Computed values

Compound  Space group  System  Theory  Remark  Result
CsSnH  Ama2  -  LDA  without LO-TO splitting  top optical phonon 1517 cm-1
GaS  R-3m  -3% uniaxial strain along [11-20]  rev-vdW-DF2  -  energy relative to the unstrained cell 6.450 meV/atom; uniaxial stress, positive in tension -3.191 GPa
Ti$_2$AgAl$_3$  Cmmm  -  HSE06  -  density of states within about 0.2 eV of the Fermi level 0.268 states/eV per atom; shear modulus (Hill average) 71.23 GPa; Young's modulus (Hill average) 177.6 GPa; Poisson's ratio (Hill average) 0.246; longitudinal speed of sound in a polycrystal 6.568 km/s; transverse speed of sound in a polycrystal 3.811 km/s
Zn$_6$S$_5$Te  Cm  -  HSE06  -  theoretical smallest direct gap 1.868 eV
Hf$_2$Ta$_2$CN$_3$  Cmmm  -  PBEsol  -  density of states within about 0.2 eV of the Fermi level 0.327 states/eV per atom; shear modulus (Hill average) 170.4 GPa; Young's modulus (Hill average) 430.0 GPa; Poisson's ratio (Hill average) 0.261; longitudinal speed of sound in a polycrystal 6.043 km/s; transverse speed of sound in a polycrystal 3.434 km/s
AlRu  P2$_1$/m  keeping the AlCu lattice  HSE06  doubtful: a control may not isolate what it is meant to, or may not be quite as described  density of states within about 0.4 eV of the Fermi level 0.471 states/eV per atom
GaAlBP$_3$  Imm2  -  PBEsol  -  lowest optical phonon at the zone centre (negative if imaginary) 105.5 cm⁻¹
ScAlN$_2$  P4/mmm  (001)-plane biaxial strain: +2.4%, cell clamped out of plane  r2SCAN  -  energy relative to the unstrained cell 17.89 meV/atom; mean in-plane stress, positive in tension 11.50 GPa